DFT results

compound	system	functional	remark	result
OH-terminated amorphous HfO2 (6.7 OH nm⁻²)	reaction O-H* + HfCp(NMe2)3 → O-Hf(C5H5)(NMe2)2* + HNMe2 (HfCp(NMe2)3 = (cyclopentadienyl)tris(dimethylamido)hafnium) at a full inhibitor layer of trichloro(propyl)silane (bound by Si(nPr)Cl3 + H* → SiC3H7Cl2* + HCl; 2.5 per nm²), less one molecule per cell,, 1.19 nm² slab cell, gas phase at 10 Pa	transition-state theory on ωB97M-V//r2SCAN+rVV10	not checked against measurements; a surface atom is drawn up, over an unknown barrier; from a constrained structure, not a true saddle; one patch of a glass that a learned potential made; the top may be a constrained point on the way into the layer; with estimated vibrations	log10 of the net rate per site in s⁻¹, ignoring competing reactions (150 °C) -11.5; log10 of the net rate per site in s⁻¹, ignoring competing reactions (250 °C) -10.7; log10 of the net rate per site in s⁻¹, ignoring competing reactions (350 °C) -10.1
amorphous SiO2 with 4.1 OH per nm²	reaction O-H* + Ru(cymene)(chd) → O-Ru(cymene)(chd·H)* (Ru(cymene)(chd) = (1,3-cyclohexadiene)(p-cymene)ruthenium) at a full inhibitor layer of bis(dimethylamino)dimethylsilane (bound by SiMe2(NMe2)2 + H* → SiC4H12N* + C2H7N; 2.1 per nm²), less one molecule per cell,, 1.45 nm² cell, gas at 10 Pa	transition-state theory on r2SCAN+rVV10	not checked against measurements; one patch of a glass that a learned potential made; the product can fall back, so it assumes a further step that takes 1 s; the reference layer relaxed to a lower form; the slab has a lower form; with estimated vibrations	log10 of the net rate per site in s⁻¹, ignoring competing reactions (150 °C) -14.5; log10 of the net rate per site in s⁻¹, ignoring competing reactions (250 °C) -14.9; log10 of the net rate per site in s⁻¹, ignoring competing reactions (350 °C) -15.1
Mo (110), bare	reaction BuCHCH2 → C6H11* + H* (by C-H scission; BuCHCH2 = 1-hexene), 1.12 nm² slab cell, gas phase at 10 Pa	transition-state theory on optB88-vdW//r2SCAN+rVV10	r2SCAN+rVV10 missed its lab check on sticking probabilities	log10 of the net rate per site in s⁻¹, ignoring competing reactions (150 °C) 4.4; log10 of the net rate per site in s⁻¹, ignoring competing reactions (250 °C) 4.4; log10 of the net rate per site in s⁻¹, ignoring competing reactions (350 °C) 4.4; log10 of the net rate per site in s⁻¹, ignoring competing reactions (450 °C) 4.3
amorphous Al2O3 with an OH density of 7.2 per nm², holding the product of O-H* + MoOCl4 → O-MoOCl3* + HCl	reaction MoOCl3* + H2 → MoHCl3(OH)*, 1.11 nm² slab cell, gas phase at 10 Pa	transition-state theory on HSE06-D3(BJ)//r2SCAN+rVV10	not checked against measurements; one patch of a glass that a learned potential made; the product can fall back, so it assumes a further step that takes 1 s; the slab has a lower form; with estimated vibrations	log10 of the net rate per site in s⁻¹, ignoring competing reactions (150 °C) -20.2; log10 of the net rate per site in s⁻¹, ignoring competing reactions (250 °C) -15.8; log10 of the net rate per site in s⁻¹, ignoring competing reactions (350 °C) -14.0; log10 of the net rate per site in s⁻¹, ignoring competing reactions (450 °C) -13.7
amorphous Si3N4, surface groups: 4.3 NH2/nm² + 4.3 NH/nm²	reaction N-H* + Ru(tmm)(CO)3 → N-Ru(CO)3(tmm·H)* (Ru(tmm)(CO)3 = tricarbonyl(trimethylenemethane)ruthenium) at a full inhibitor layer of butyltrihydroxysilane (bound by Si(nBu)(OH)3 + NH2* → SiC4H11O3* + NH3; 3.4 per nm²), 1.16 nm² slab cell, gas phase at 10 Pa	transition-state theory on rev-vdW-DF2//r2SCAN+rVV10	not checked against measurements; from a constrained structure, not a true saddle; its edge-sharing tetrahedra may be unusually reactive; one patch of a glass that a learned potential made; the final products' energy is unknown; the slab has a lower form; with estimated vibrations	log10 of the net rate per site in s⁻¹, ignoring competing reactions (150 °C) -50.1; log10 of the net rate per site in s⁻¹, ignoring competing reactions (250 °C) -40.6; log10 of the net rate per site in s⁻¹, ignoring competing reactions (350 °C) -34.2
W (110), bare	reaction [C5H14NSi]* + Ru(EtCp)2 → EtCp* + [C5H14NSi]Ru(EtCp)* (Ru(EtCp)2 = bis(ethylcyclopentadienyl)ruthenium) at a full inhibitor layer of (dimethylamino)trimethylsilane (bound by SiMe3(NMe2) → SiC5H14N* + ½ H2; 2.0 per nm²), 1.48 nm² slab cell, gas phase at 10 Pa	transition-state theory on optB88-vdW//r2SCAN+rVV10	not checked against measurements; from a constrained structure, not a true saddle; the final products' energy is unknown; with estimated vibrations	log10 of the net rate per site in s⁻¹, ignoring competing reactions (150 °C) -51.4; log10 of the net rate per site in s⁻¹, ignoring competing reactions (250 °C) -41.9; log10 of the net rate per site in s⁻¹, ignoring competing reactions (350 °C) -35.5
TiN(111), with a full layer of O in the places of the next N, and H on one O in three	reaction O-H* + Ru(EtCp)2 → O-Ru(EtCp)* + EtCpH (Ru(EtCp)2 = bis(ethylcyclopentadienyl)ruthenium), 0.93 nm² cell, gas at 10 Pa	transition-state theory on rev-vdW-DF2//r2SCAN+rVV10	this method missed its lab check on sticking probabilities; a higher saddle may lie on the way; crowded by its periodic images; the path was followed in a higher electronic state; the saddle covers only part of the step	log10 of the net rate per site in s⁻¹, ignoring competing reactions (150 °C) -13.9; log10 of the net rate per site in s⁻¹, ignoring competing reactions (250 °C) -11.4; log10 of the net rate per site in s⁻¹, ignoring competing reactions (350 °C) -9.7; log10 of the net rate per site in s⁻¹, ignoring competing reactions (450 °C) -8.4
AlN(0001), with NH2 on three in four of the top Al atoms and NH3 on the rest	reaction NH2* + butanal → N=C4H8* + H2O, 1.00 nm² cell, gas at 10 Pa	transition-state theory on HSE06-D3(BJ)//r2SCAN+rVV10	r2SCAN+rVV10 missed its lab check on sticking probabilities; a higher saddle may lie on the way; a lower path may exist; a lower, reacted state exists; other bonds change too; the polar slab has an unscreened field; with estimated vibrations	log10 of the net rate per site in s⁻¹, ignoring competing reactions (150 °C) -20.3; log10 of the net rate per site in s⁻¹, ignoring competing reactions (250 °C) -16.7; log10 of the net rate per site in s⁻¹, ignoring competing reactions (350 °C) -14.3; log10 of the net rate per site in s⁻¹, ignoring competing reactions (450 °C) -12.5